{"compound": "Sr2Pd4Ge3Si", "space_group": "P-4m2", "system": "neutral Sr vacancy, 30-atom cell", "method": "r2SCAN", "mean outward displacement of first-shell atoms from the defect site [Å]": -0.031, "maximum change in position of a host atom [Å]": 0.096}
{"compound": "TiNb2Ga4", "space_group": "I4/mmm, No. 139", "system": "neutral Ga vacancy (V_{Ga}), supercell of 28 atoms", "method": "r2SCAN", "mean outward displacement of first-shell atoms from the defect site [Å]": -0.063, "maximum change in position of a host atom [Å]": 0.120}